We ran MACE-MPA-0 (machine-learned potential) on Sr$_3$MgIn$_2$ (P2/m) and found that its volume is 34.7 Å³/atom.
We ran DFT (PBEsol) on GaAlNAs(100) (Pmn2$_1$) (film thickness 8.7 Å) and found that its calculated band gap is 1.10 eV.
When RhGeO$_4$ (Cmmm) is calculated with WC, the density of states within about 0.2 eV of the Fermi level is 0.475 states/eV per atom.
We ran hybrid DFT (HSE06) on NbPtCu (P-6m2) and found that its density of states within about 0.4 eV of the Fermi level is 0.517 states/eV per atom.
When a freestanding sheet of InSnTe (R-3m) (1-layer) is calculated with SG4, the electron affinity is 4.29 eV.
When BaEuH$_2$Cl$_2$ (Imma) is calculated with B3PW91 (remark: doubtful), the calculated band gap is 2.43 eV.
We ran DFT (PBEsol) on In$_{\mathrm{Si}}$ in ZrNi$_2$Si$_2$ (I4/mmm) (site fraction 1/10) and found that its density of states within about 0.4 eV of the Fermi level is 0.631 states/eV per atom.
When V$_{\mathrm{Se}}^{0}$ (site 2 of 5) in Cd$_3$Zn$_3$SSe$_5$ (P3m1) (supercell of 36 atoms) is calculated with DFT (r2SCAN), the mean outward shift of the defect site's first shell of neighbours is -0.032 Å and the largest shift of a host atom is 0.885 Å.
We ran DFT (PBEsol) on TiCoP(001) (Pnma) (film thickness 6.8 Å) and found that its surface energy is 2.97 J/m2.
When O$_{\mathrm{N}}$ (site 6 of 8) in HfZr$_2$Ti$_5$N$_8$ (R3m) (12.5% O-doped) is calculated with PBEsol+U, the density of states within about 0.4 eV of the Fermi level is 0.401 states/eV per atom.
When HfZr$_2$AlN (Cmcm) is calculated with DFT (r2SCAN), the density is 7.752 g/cm³, the mean distance to the nearest neighbour is 2.384 Å, the lattice constant a is 3.354 Å, the lattice constant b is 11.56 Å, the lattice constant c is 8.886 Å and the mean distance from Hf to its 2 nearest neighbours is 2.282 Å.
When Ga$_{\mathrm{In}}^{0}$ (next to 9 In and 2 Sn) in In$_6$GaSn$_2$ (C2/m) (supercell of 27 atoms) is calculated with HISS, the density of states within about 0.4 eV of the Fermi level is 0.394 states/eV per atom.
When the (100) surface of CdHg2Zn2Te5 (I-4m2) (6.7 Å film) is calculated with DFT (PBEsol), the ionization energy is 4.97 eV.
When rock-salt strontium sulfide(110) (film thickness 10.6 Å) is calculated with MACE-MPA-0 (machine-learned potential), the surface energy is 0.81 J/m2.
As measured, Ni3Al (α', Pm-3m) has a formation enthalpy of -150.8 kJ/mol, or -0.3907 eV/atom. We ran DFT (r2SCAN) on Ni$_3$Al (trinickel aluminide) (Pmmn) and found that its energy of formation is -0.38 eV/atom.
We ran DFT (LDA) on the (110) surface of ScAg8Zn2 (C2/m) (7.9 Å film) (remark: doubtful: it includes the strain energy of another functional's geometry) and found that its surface energy is 1.72 J/m2.
As measured, HgSe (F-43m) has a band gap of 0.0 eV (zero-gap material). We ran DFT (LDA) on cinnabar-type mercury selenide and found that its calculated widest gap near the Fermi level is 0.771 eV and its calculated gap between filled and empty levels is 0.771 eV.
When a freestanding sheet of NbMoSe$_4$ (C2/m) (1-layer) is calculated with mBEEF (remark: doubtful: it includes the strain energy of another functional's geometry), the energy of formation is -0.70 eV/atom.
We ran vdW-DF-cx on a (11-20) thin film of MgScIr$_2$Ga$_2$ (roughly 9 Å in thickness, outermost Ga sites occupied by Al) and found that its work function is 4.17 eV.
When a freestanding sheet of ZnPS$_3$ (R-3) (1-layer) is calculated with SevenNet-l3i5+D3(BJ) (machine-learned potential), the cleavage energy is 0.34 J/m2.
When ordered MoSe$_{0.5}$Te$_{1.5}$ (C2/m) is calculated with rMS-RPBEl (remark: doubtful: it includes the strain energy of another functional's geometry), the energy of formation is -0.35 eV/atom.
When a neutral Al vacancy (site 1 of 5) in Y2CuAl7 (P4mm) (30-atom cell, from the pure elements) is calculated with PET-OMat-S (machine-learned potential), the defect formation energy is 0.70 eV.
We ran DFT (LDA) on the (11-20) surface plane of CdCN$_2$ (cadmium cyanamide) (R-3m) (film thickness 5.3 Å) and found that its ionization energy is 5.34 eV.
We ran r2SCAN+D3(BJ)-ATM on Sc substituting for Zn in LiNbO3-type ZnGeO3 (R3c) (1 in 8) and found that its calculated widest gap near the Fermi level is 2.393 eV and its calculated gap between filled and empty levels is 0.000 eV.
We ran hybrid DFT (HSE06) on CsCl-type LaAg(110) (Pm-3m) (film thickness 8.0 Å) and found that its density of states within about 0.2 eV of the Fermi level is 0.768 states/eV per atom.
We ran r2SCAN+SOC on Nb$_5$Te (Cmmm) (remark: doubtful: it includes the strain energy of another functional's geometry) and found that its energy of formation is -0.10 eV/atom.
We ran SevenNet-0 (machine-learned potential) on Ru$_3$Ir$_2$NiAl$_2$ (P4/mmm) and found that its bulk modulus is 228 GPa.
We ran MS1 on La$_{\mathrm{Ba}}$ in BaCaPtAl (R3m) (site fraction 1/7) and found that its density of states within about 0.4 eV of the Fermi level is 0.870 states/eV per atom.
When SrNi$_3$ (R-3m) is calculated with SevenNet-l3i5 (machine-learned potential), the shear modulus (Hill average) is 39.72 GPa, the Young's modulus (Hill average) is 103.9 GPa, the elastic constant C11 is 136.7 GPa, the elastic constant C12 is 62.80 GPa, the elastic constant C13 is 63.69 GPa and the elastic constant C33 is 161.1 GPa.
When TiPt$_2$Zn$_2$ (C2/m) is calculated with DFT (PBEsol), the volume is 14.4 Å³/atom.
When LaAu$_2$In(11-20) (P6$_3$/mmc) (film thickness 12.0 Å) is calculated with DFT (r2SCAN), the calculated band gap is 0.00 eV.
When a neutral Ni vacancy in RuPtNi2Si8 (P-1) (36-atom cell, from the pure elements) is calculated with PET-OMat-S (machine-learned potential), the defect formation energy is 2.39 eV.